Task: estimate the binary-encounter-Bethe (BEB) theory on G0W0 levels//ωB97X-D3(BJ) result for gaseous Ge(OH)3 (name: trihydroxogermanium) (remark: not checked against measurements).
Answer: electron kinetic energy at the ionisation cross-section peak (E<sub>peak</sub>) 86 eV

Q: What does harmonic transition-state theory on rev-vdW-DF2 give for CH<sub>3</sub>CH<sub>2</sub>I* dissociation to CH<sub>2</sub>CH<sub>2</sub>I* + H* on C<sub>6</sub>H<sub>6</sub>/Mo(110) with 1.7 C<sub>6</sub>H<sub>6</sub> species/nm² (slab cell with a surface area of 1.75 nm²) (remark: this method missed its lab check on clean surfaces' barriers; any barrier to entering the layer is left out; the saddle is mainly another motion than the bond's breaking; may be too fast, as any rise to the separated fragments isn't counted; a reactant or product has no intact minimum; further bonds break past the saddle)?
A: The base-10 logarithm of the reaction probability per incident gas molecule at 300 °C, if not blocked by the layer is 0.0.

Task: estimate the LAK ΔSCF on r²SCAN geometries result for an O atom (neighbours Zn at 2.04 Å (which has 4 O), In at 2.07 Å (5 O), In at 2.16 Å (6 O), In at 2.52 Å (6 O); 2.38 Å from the defect) at an O vacancy (charge +2; the missing O was bonded to 4 In; nearest metals In at 2.4 Å, In at 2.4 Å, In at 2.5 Å, In at 2.6 Å and Zn at 3.7 Å) in amorphous ternary oxide containing indium and zinc in a mole ratio of 5 to 1 (remark: not checked against measurements; a learned potential made the glass; without the cell's charged background, about 0.2 eV higher per unit of positive charge).
Answer: O 1s BE shift vs. mean O BE of the defect-free film 0.04 eV

Q: What does r²SCAN on r²SCAN+rVV10 geometries give for an Al atom (bonded to 3 Cl, and to 3 O of the surface) of intact adsorbed AlCl3 on AlN(0001) with 75% OH and 25% H<sub>2</sub>O on the top-layer Al sites (adsorbate coverage of 1.00 per nm²) (remark: the slab has an unscreened polarization field; the surface is metastable, as it has a lower form; a bond of the surface opens)?
A: The Bader atomic charge q(Al) in the electronic ground state is 2.48 e, the Bader charge of Al with the core hole (hole charge included) is 2.72 e and the adsorbate's uptake of Bader electrons in response to core ionisation (overstates the charge transfer) is 0.28.

Q: What does hybrid DFT (HSE06) give for a H–Al defect pair (H<sub>i</sub>–Al<sub>Ti</sub>) in rutile (titanium(IV) oxide) (charge -1, spin 1/2, about C1 symmetry, nucleus: H with 1 O at 0.98 Å, part of the defect, 5.56 Å from the atom with the most spin)?
A: The ¹H HFC A<sub>xx</sub> (principal value of smallest magnitude) is -0.32 MHz, the ¹H A-tensor principal component of second-largest magnitude is -0.44 MHz and the ¹H principal hyperfine coupling constant (largest in magnitude) is 0.76 MHz.

Task: estimate the DFT (r2SCAN) result for missing O atom near the interface of amorphous La<sub>2</sub>O<sub>3</sub> with amorphous SiO<sub>2</sub> (1.2 Å into the amorphous SiO2 from interface 1, total charge 0, reaction: Si-Si + H2O → Si-OH + H-Si) (remark: one path at one site in one model; a route with other bond changes is lower; the reactants have a lower arrangement; not checked against measurements).
Answer: activation barrier in the forward direction 1.63 eV

Q: What does binary-encounter-Bethe (BEB) theory on Hartree-Fock orbitals with an ωB97M-V threshold give for gaseous SiH(OEt) (name: ethoxohydridosilicon) (remark: this method missed its lab check)?
A: The maximum of the total ionization cross section σ<sub>ion</sub>(E) for electron collisions is 10.4 Å².

Task: estimate the rev-vdW-DF2 + harmonic transition-state theory result for inward diffusion of F at the Si-terminated IrSi(011) surface (axes b < a < c, 1.3 F atoms/nm², from its most stable site on the surface to that up to 2.15 Å deep) (remark: not checked against measurements; the saddle leads to a state with a displaced host atom).
Answer: log₁₀(k/s⁻¹) at 200 °C -46.8, log₁₀(k/s⁻¹) at 300 °C -36.5 and log₁₀(k/s⁻¹) at 400 °C -29.2